With RS-DDH, we obtain for RbLaF4 [P4/mmm] a calculated bandgap of 10.93 eV. With MN12-SX, we obtain for HP3-SiS2 (uniaxial [100] strain of +0.5%) a calculated bandgap of 4.17 eV. With hybrid DFT (HSE06), we obtain for CsRb2MnO4 [I-4] a calculated bandgap of 3.49 eV. Calculations on Sr6Ir3ZnCd2 [Cm, No. 8] with hybrid DFT (HSE06) yield a calculated bandgap of 0.00 eV. Calculations on Ti2TaAl [Fm-3m, No. 225] with hybrid DFT (HSE06) yield a calculated bandgap of 0.00 eV. Calculations on MoAlGe [P3_212, No. 153] with hybrid DFT (HSE06) yield a calculated bandgap of 0.00 eV. Calculations on RbCaH2F [P4/mmm, No. 123] (+1.6% strain along the [100] axis, no transverse cell relaxation) with hybrid DFT (HSE06) yield a calculated bandgap of 4.25 eV. With r2SCAN0, we obtain for ZrSiC2 [P3m1, No. 156] a calculated bandgap of 2.30 eV. With DFT (r2SCAN), we obtain for Sc2Ti4O11 [C2/m, No. 12] a calculated bandgap of 3.00 eV. Calculations on B2NP [P3m1, No. 156] ((11-20) biaxial strain, ε∥ = +3%, ε⊥ = 0) with LC-ωPBE yield a calculated bandgap of 6.01 eV. With DFT (PBEsol), we obtain for CdMgSTe [Pmm2, No. 25] (-1.5% equibiaxial strain in (100)) a calculated bandgap of 0.97 eV. Calculations on Na2MgGeTe4 [I-42m] with TM yield a calculated bandgap of 0.31 eV.